DFT results

| formula | space group | method | result |
|---|---|---|---|
| TaNbAgCl12 | P1, no. 1 | rVV10 | shear modulus (Hill average) 9.52 GPa; Young's modulus (Hill average) 24.50 GPa; highest zone-centre vibration of the computed cell 388.2 cm⁻¹; energy of mixing from Ta2AgCl12 and Nb2AgCl12 in the P-1 structure -0.028 meV/atom; Poisson's ratio (Hill average) 0.286 |
| CdHg3SeTe3 | Amm2, no. 38 | Stillinger-Weber (force field) | shear modulus (Hill average) 17.04 GPa; Young's modulus (Hill average) 45.35 GPa; Poisson's ratio (Hill average) 0.331; longitudinal speed of sound in a polycrystal 2.983 km/s; transverse speed of sound in a polycrystal 1.500 km/s; elastic Debye temperature 157.3 K |
| ZnV2Te4 | C2/m, no. 12 | MACE-MPA-0 (machine-learned potential) | shear modulus (Hill average) 16.18 GPa; Young's modulus (Hill average) 43.04 GPa; Poisson's ratio (Hill average) 0.330; longitudinal speed of sound in a polycrystal 3.125 km/s; transverse speed of sound in a polycrystal 1.575 km/s; elastic Debye temperature 180.7 K |
| InGaAlSb3 | P3m1 | PBEsol | shear modulus (Hill average) 25.51 GPa; Young's modulus (Hill average) 65.10 GPa; elastic constant C11 85.56 GPa; elastic constant C12 31.43 GPa; elastic constant C13 26.89 GPa; elastic constant C33 94.49 GPa |
| TiV3Mo2Ru2N4 | C2, no. 5 | PET-MAD-S 1.6 (machine-learned potential) | shear modulus (Hill average) 106.5 GPa; Young's modulus (Hill average) 277.9 GPa; highest zone-centre vibration of the computed cell 724.8 cm⁻¹; energy of mixing from Ti2MoRuN2 and V2MoRuN2 in the Imm2 structure 2.400 meV/atom; Poisson's ratio (Hill average) 0.304; longitudinal speed of sound in a polycrystal 6.852 km/s |
| B2CTe | I-42d, no. 122 | PBEsol | shear modulus (Hill average) 144.0 GPa; Young's modulus (Hill average) 338.5 GPa; elastic constant C11 342.3 GPa; elastic constant C12 61.52 GPa; elastic constant C13 110.0 GPa; elastic constant C33 315.6 GPa |
| AlGaSe3 | Cc, no. 9 | SevenNet-l3i5 (machine-learned potential) | shear modulus (Hill average) 9.81 GPa; Young's modulus (Hill average) 25.80 GPa; highest zone-centre vibration of the computed cell 408.0 cm⁻¹; energy of mixing from Ga2Se3 and Al2Se3 in the I41md structure 0.010 meV/atom; Poisson's ratio (Hill average) 0.316; longitudinal speed of sound in a polycrystal 3.093 km/s |
| Sc3S2 | R-3m | SevenNet-l3i5 (machine-learned potential) | shear modulus (Hill average) 36.23 GPa; Young's modulus (Hill average) 96.39 GPa; elastic constant C11 139.3 GPa; elastic constant C12 55.85 GPa; elastic constant C13 79.48 GPa; elastic constant C33 151.8 GPa |
| Nb4Au | C2/m, no. 12 | MACE-MPA-0 (machine-learned potential) | shear modulus (Hill average) 55.78 GPa; Young's modulus (Hill average) 153.2 GPa; Poisson's ratio (Hill average) 0.373; longitudinal speed of sound in a polycrystal 5.133 km/s; transverse speed of sound in a polycrystal 2.307 km/s; elastic Debye temperature 295.5 K |
| MgTaCu4 | F-43m, no. 216 | EAM (force field) | shear modulus (Hill average) 38.26 GPa; Young's modulus (Hill average) 101.9 GPa; elastic constant C11 134.5 GPa; elastic constant C12 84.42 GPa; elastic constant C44 50.83 GPa; Poisson's ratio (Hill average) 0.332 |
| Al2B4As5P | Cm, no. 8 | PET-OMat-S (machine-learned potential) | shear modulus (Hill average) 65.18 GPa; Young's modulus (Hill average) 159.4 GPa; highest zone-centre vibration of the computed cell 698.7 cm⁻¹; energy of mixing from AlB2As3 and AlB2P3 in the P3m1 structure 12.80 meV/atom; Poisson's ratio (Hill average) 0.223; Vickers hardness (empirical estimate) 9.842 GPa |
| IrNiGe4 | P4/mmm, no. 123 | MACE-MPA-0 (machine-learned potential) | shear modulus (Hill average) 30.29 GPa; Young's modulus (Hill average) 84.09 GPa; elastic constant C11 156.2 GPa; elastic constant C12 103.1 GPa; elastic constant C13 105.3 GPa; elastic constant C33 195.1 GPa |
| Al5NAs2PSb | Cm, no. 8 | SevenNet-l3i5 (machine-learned potential) | shear modulus (Hill average) 29.92 GPa; Young's modulus (Hill average) 78.70 GPa; highest zone-centre vibration of the computed cell 546.9 cm⁻¹; energy of mixing from Al5NAs3Sb and Al5NP3Sb in the Cm structure 1.746 meV/atom; Poisson's ratio (Hill average) 0.315; longitudinal speed of sound in a polycrystal 5.545 km/s |
| BaScCuTe3 | Cmcm, no. 63 | PBEsol | shear modulus (Hill average) 24.17 GPa; Young's modulus (Hill average) 61.26 GPa; Poisson's ratio (Hill average) 0.267; longitudinal speed of sound in a polycrystal 3.502 km/s; transverse speed of sound in a polycrystal 1.973 km/s; elastic Debye temperature 215.1 K |
| Zr2Zn3Ga | Pmm2, no. 25 | SevenNet-0 (machine-learned potential) | shear modulus (Hill average) 24.85 GPa; Young's modulus (Hill average) 69.14 GPa; Poisson's ratio (Hill average) 0.391; longitudinal speed of sound in a polycrystal 4.436 km/s; transverse speed of sound in a polycrystal 1.875 km/s; elastic Debye temperature 242.8 K |
| Na2AuH5 | I4mm, no. 107 | PET-OMAD-S (machine-learned potential) | shear modulus (Hill average) 12.48 GPa; Young's modulus (Hill average) 31.01 GPa; elastic constant C11 33.18 GPa; elastic constant C12 13.21 GPa; elastic constant C13 13.27 GPa; elastic constant C33 34.77 GPa |